First-principles data

compound  symmetry  functional  total magnetic moment per atom [μB/atom]
Li2PbNpO6  R3  r²SCAN  0.0
InSc  P4/mmm, #123  r²SCAN  0.0
BFeV  Pmma, #51  r²SCAN  0.0
CuP2S6V  P1, #1  r2SCAN+rVV10  0.2
AuMn4Ti5  P4/mmm, #123  r²SCAN  0.2
MnNi6Rh2  C2/m, #12  r²SCAN  1.1
BaCaNi3  P3m1, #156  r2SCAN+rVV10  0.1
Ce2K3Se6Ti  C2/m, #12  r2SCAN+rVV10  0.2
C22H24CuN6O10  P-1, #2  r2SCAN+rVV10  0.0
Nb3O24P6Si  R3, #146  r²SCAN  0.0
AlNi12Zn3  P4/mmm, #123  r²SCAN  0.3
Cs2PaS4Y  P2/m, #10  r2SCAN+rVV10  0.0
F11SrTa2  Ibam, #72  r²SCAN  0.1
Ba2CaO6Re  P-1, #2  r²SCAN  0.0
CsTlV2Br8  R-3  r2SCAN+U+rVV10  0.3
Fe2Ge3O8  C2/m, #12  r2SCAN+U  0.0